When C on N's site next to Ge on Al's site in wurtzite AlN (space group P63mc) (charge -1, spin 1/2, about Cs symmetry, nucleus: Al with 4 N at 1.85 to 1.91 Å, 3.16 Å from the atom with the most spin, mean of 2 alike) is calculated with r2SCAN on HSE06 geometries (remark: this charge is never the stable one), the quadrupole coupling eQVzz/h of ²⁷Al is -2.75 MHz and the net spin on the atom (in its Voronoi cell) is 0.009 electrons.

When a defect pair of an oxygen interstitial and a hafnium dopant on an aluminum site in sapphire (aluminum oxide) (charge +2, spin 1/2, about C1 symmetry, nucleus: Al with 6 O at 1.75 to 1.93 Å, 1.78 Å from the atom with the most spin) is calculated with DD-PBE0 on HSE06 geometries, the quadrupole coupling eQVzz/h of ²⁷Al is -10.5 MHz and the net spin on the atom (in its Voronoi cell) is -0.009 electrons.